Computed values

* CdF2(111) facet, top Cd atom (originally bonded to 7 F) carrying 2 acac (the surface has 2 F fewer), 1.50 nm^2 surface supercell: r2SCAN+rVV10 Bader charge of the Cd atom 1.50 e, total Bader charge of the ligands -1.24 e, outward displacement of the Cd atom 0.05 Å, length of the Cd atom's shortest bond to the surface 2.25 Å, number of the Cd atom's remaining bonds to the surface 5